DFT results

Task: estimate the transition-state theory on HSE06-D3(BJ)//r2SCAN+rVV10 result for the reaction Cl* + H* → HCl(g) (recombinative desorption) at two top atoms that surface each other across a trough (Si-Cl and Si-H) on otherwise H-covered Si(110) (1.25 nm² cell) (remark: r2SCAN+rVV10 missed its lab check on barriers; the products lie above the transition state).
Answer: log10 of the rate constant in s⁻¹ at 400 °C -7.5, log10 of the rate constant in s⁻¹ at 600 °C -2.5, log10 of the rate constant in s⁻¹ at 800 °C 0.6 and log10 of the rate constant in s⁻¹ at 1000 °C 2.8

Q: What does transition-state theory on rev-vdW-DF2//r2SCAN+rVV10 give for the reaction O-Si(OEt)3* → O-Si(OH)(OEt)2* + CH2=CH2 (alkene elimination; following O-H* + Si(OEt)4 → O-Si(OEt)3* + EtOH; the grafted Si is bonded to one O of the surface) on α-cristobalite SiO2(101) with single silanols (one OH per surface Si) at 4.9 per nm² (in-plane supercell area 1.63 nm²) (remark: not checked against measurements)?
A: The log10 of the rate constant in s⁻¹ at 100 °C is -11.2, the log10 of the rate constant in s⁻¹ at 200 °C is -6.1, the log10 of the rate constant in s⁻¹ at 300 °C is -2.8 and the log10 of the rate constant in s⁻¹ at 400 °C is -0.5.

Task: estimate the transition-state theory on RPBE//r2SCAN+rVV10 result for the reaction CH2* → CH* + H* (decomposition of an adsorbed fragment; the group's H moves to a surface Si atom that is two bonds from its site) bridging the two atoms of one dimer (Si and Si) on otherwise clean Si0.5Ge0.5(001)-(2×1) coherently strained to Si (−2.0% strain) (in-plane supercell area 2.36 nm²) (remark: r2SCAN+rVV10 missed its lab check on barriers; one random arrangement of the alloy).
Answer: log10 of the rate constant in s⁻¹ at 400 °C -2.2, log10 of the rate constant in s⁻¹ at 600 °C 1.4, log10 of the rate constant in s⁻¹ at 800 °C 3.6 and log10 of the rate constant in s⁻¹ at 1000 °C 5.2